(101)-oriented LaZnSbO surface in P4/nmm, Sb-terminated, with ZnO beneath, from the bulk band edges / r2SCAN meta-GGA / electron affinity 4.0 eV
(100)-oriented Ce₄NS₃Cl₃ surface in Cmc2₁, terminated by Cl (out of CeSCl), with CeS (out of CeSCl) and Ce₂NSCl beneath, from the bulk band edges / r2SCAN meta-GGA / electron affinity 3.5 eV
GeS2 in I-42d, (110) surface, ending in half a plane of Ge over S, from the bulk band edges / HSE06 hybrid DFT / electron affinity 3.4 eV
(100)-oriented BaAg₂O₂ surface in I4₁/amd, terminated by a half layer of Ag, with BaAgO₂ beneath, from the bulk band edges / HSE06 hybrid DFT / electron affinity 1.6 eV
(110)-oriented ordered Mg₀.₅Zn₀.₅SnAs₂ surface in I4̄, As-terminated, with MgSn beneath, from the bulk band edges / r2SCAN+rVV10 / electron affinity 4.4 eV
(100)-oriented Ag₅(PO₄)Se surface in P4/nmm, terminated by 2 Ag, with O beneath, from the bulk band edges / HSE06 hybrid DFT / electron affinity 4.2 eV
(0001)-oriented ordered MoSe₁.₅S₀.₅ surface in P6̄m2, Se-terminated, with Mo, Se, Se, Mo, Se and Se beneath, from the bulk band edges / HSE06 hybrid DFT / electron affinity 4.7 eV
(0001)-oriented BaCa₂V₂O₈ surface in R3̄, Ca-terminated, with 3 O beneath, from the bulk band edges / HSE06 hybrid DFT / electron affinity 1.1 eV
(011̄2)-oriented V₃MoO₆ surface in R3, O-terminated, with O and 2 V beneath, from the bulk band edges / r2SCAN+U / electron affinity 3.4 eV
Sr2Zn2Sb2O in P63/mmc, (0001) surface, ending in Zn over Sb, from the bulk band edges / r2SCAN meta-GGA / electron affinity 3.8 eV
(011̄2)-oriented Al₂S₃ surface in R3̄c, S-terminated, with Al beneath, from the bulk band edges / r2SCAN meta-GGA / electron affinity 3.6 eV
(010)-oriented AgScCr₂O₈·2H₂O surface in P1̄, H-terminated, with a half layer of O₂H₂ and O beneath, from the bulk band edges / HSE06 hybrid DFT / electron affinity 4.2 eV